PBE gives pyrite-type ruthenium disulfide [Pa-3] (pyrite-type starting structure) a calculated E_gap of 0.70 eV. Experimentally, it has a band gap of 1.38 eV. PBE gives CoAuSn8 [C222] a Debye temperature (elastic) of 205.4 K. rev-vdW-DF2 gives FeCo3 [Pmm2] (-1% biaxial strain in the (001) plane) a cell volume per atom of 10.6 Å^3/atom. PBEsol gives ScIn3B3 [R3m] (+3% biaxial strain in the (0001) plane) an a of 8.889 Å, a c-axis lattice parameter of 6.450 Å, a volumetric mass density of 4.761 g/cm^3, a mean nearest-neighbour (NN) spacing of 2.044 Å, a shortest bond length from In to its first coordination sphere of 2.275 Å and a largest In–ligand distance in the first coordination shell of 2.460 Å. SevenNet-l3i5 (machine-learned potential) gives Pb2ZrHfO6 [Cm] an enthalpy of formation of -2.50 eV/atom. LDA gives cubic barium zirconate ((001)-plane biaxial strain: -0.75%) a strain energy of 2.223 meV atom⁻¹ and a mean in-plane stress σ∥ (positive = tensile) of -3.061 GPa. r²SCAN gives Sn2ScTaO6 [Fm-3m] (at 10 GPa) an electron effective mass of 0.26 m₀. LDA gives CaTiO2Te [P4/mmm] an enthalpy of formation of -2.14 eV/atom. PBE gives Zr2MoN3 [P-3m1] (-1.6% strain applied along the [0001] axis) a DOS near EF (about ±0.2 eV) of 0.514 states/eV per atom. PET-OMat-S (machine-learned potential) predicts that Ge2CoZnS4 [P4/mmm] has an enthalpy of formation of 0.06 eV/atom. PBEsol+D3(BJ) gives BiSbSeTe2 [R3m] an incompressibility of 47 GPa. PBE gives KNaH2S2 [Pm] ((001) biaxial strain, ε∥ = -1.5%, ε⊥ = 0) an ε(0) of 12.3. PBE gives Mg2ZnSSe2 [I-4m2] a cell volume per atom of 24.5 Å^3/atom. r²SCAN predicts that PbZnS2 [P3m1] has an enthalpy of formation of -0.66 eV/atom. PET-OMAD-S (machine-learned potential) predicts that AlInN2 [Pm] (Pm-type order, 44% pairs of dissimilar atoms) has a cell volume per atom of 10.5 Å^3/atom. LDA gives VPBr [P-6m2] (fixed TaPBr cell) a DOS near EF (about ±0.2 eV) of 1.015 states/eV per atom.